Rb4H2ClBr (#10) (P = 6 GPa) was studied in HSE (remark: without LO-TO splitting), where its top optical phonon equals 823 cm-1.
Within SOGGA, Zn2Hg4Se5Te (P3m1) is found to have a volume of 27 Å³/atom.
Within PET-OMAD-S (machine-learned potential), Ti2Zn5Ir intermetallic (#139) is found to have an energy of formation of -0.3 eV/atom.
Within GGA-PBEsol, AcLaTl2Se2S2 (#10) is found to have a longitudinal speed of sound in a polycrystal of 3.179 km/s, a transverse speed of sound in a polycrystal of 1.747 km/s and an elastic Debye temperature of 185.5 K.